DFT results

According to HISS, Cd₂ZnSeTeS (Cc) has a theoretical band gap of 2.39 eV.
According to SCAN+rVV10, Al₂Sn₂Si₂O₁₁ (P1̄) has an electron effective mass m* of 0.50 m₀.
At the r2SCAN+rVV10 level, VWSe2Te2 (P-6m2) shows a net spin moment of 0.17 μ_B/atom.
At the r2SCAN level, RbGaBr₂Cl (P1̄) (remark: doubtful) shows a reciprocal of the direction-averaged inverse hole effective mass of 1.934 m₀.